PbFe₃O(PO₄)₃ (P2₁/m); r²SCAN+U; electron DOS effective mass 5.3 m0; electron effective density of states (Nc) at 300 K 3.1e+20 cm⁻³; separation between the lowest conduction band and the next one of the same spin 0.00 eV; ΔE from CBM to opposite-spin CBM 0.63 eV; hole effective mass 2.8 m0; valence band DOS mass 3.2 m0
CsAgMnCl₄ (P2₁/m); r²SCAN+U+rVV10; electron DOS effective mass 0.47 m0; electron effective density of states (Nc) at 300 K 8e+18 cm⁻³; separation between the lowest conduction band and the next one of the same spin 0.60 eV; hole effective mass 2.8 m0; valence band DOS mass 7.8 m0; hole effective density of states (Nv) at 300 K 5.4e+20 cm⁻³
Hg₃GeS₂F₆ (C2/m); r²SCAN; electron DOS effective mass 0.62 m0; electron effective density of states (Nc) at 300 K 1.2e+19 cm⁻³; energy distance from the lowest conduction band to the next 1.88 eV; hole effective mass 2.8 m0; valence band DOS mass 4.7 m0; hole effective density of states (Nv) at 300 K 2.5e+20 cm⁻³
ZrH₂Te (R3m); r²SCAN; electron DOS effective mass 1.3 m0; electron effective density of states (Nc) at 300 K 3.5e+19 cm⁻³; energy distance from the lowest conduction band to the next 0.98 eV; hole effective mass 0.30 m0; valence band DOS mass 1.3 m0; hole effective density of states (Nv) at 300 K 3.8e+19 cm⁻³
Cs₂PtBrCl₅ (I4mm); r²SCAN+rVV10; electron DOS effective mass 0.89 m0; electron effective density of states (Nc) at 300 K 2.1e+19 cm⁻³; energy distance from the lowest conduction band to the next 0.71 eV; hole effective mass 4.6 m0; valence band DOS mass 7.6 m0; hole effective density of states (Nv) at 300 K 5.2e+20 cm⁻³
K3Hg(NO2)4(NO3) (Pnma); r²SCAN; electron DOS effective mass 18 m0; electron effective density of states (Nc) at 300 K 1.9e+21 cm⁻³; energy distance from the lowest conduction band to the next 0.00 eV; hole effective mass 12 m0; valence band DOS mass 12 m0; hole effective density of states (Nv) at 300 K 1e+21 cm⁻³
Y₆TcO₁₂ (R-3); r²SCAN; electron DOS effective mass 5.5 m0; electron effective density of states (Nc) at 300 K 3.2e+20 cm⁻³; separation between the lowest conduction band and the next one of the same spin 0.00 eV; ΔE from CBM to opposite-spin CBM 0.41 eV; hole effective mass 8.2 m0; valence band DOS mass 11 m0
LaCrF₆ (Fm-3m); r²SCAN+U; electron DOS effective mass 28 m0; electron effective density of states (Nc) at 300 K 3.6e+21 cm⁻³; separation between the lowest conduction band and the next one of the same spin 0.00 eV; hole effective mass 15 m0; valence band DOS mass 36 m0; hole effective density of states (Nv) at 300 K 5.4e+21 cm⁻³